Simulation summary

When Ni2SrBaO6 (P-6m2) is calculated with PET-OMAD-S (machine-learned potential) (remark: doubtful: the cell and its end members may not have kept one structure), the ΔH_mix relative to BaNiO3 (P63/mmc) and SrNiO3 (P63/mmc) is 11.02 meV atom⁻¹.